- monoclinic hafnium oxide [P2<sub>1</sub>/c], complex of a substitutional tungsten impurity at the hafnium site and an oxygen vacancy defect (W<sub>Hf</sub>–Vac<sub>O</sub>), 4-fold Hf-coordinated O site, mean distance 2.20 Å, total magnetic moment 1 μB for q = +1 and 2 μB for q = 0: HSE06 (remark: the host also self-traps holes; such energies were too low in their lab check) vertical optical emission energy, defect to valence band, charge 0 before capture 2.90 eV, E<sub>abs</sub> for hole photoemission to the valence band from q = +1 (vertical) 4.59 eV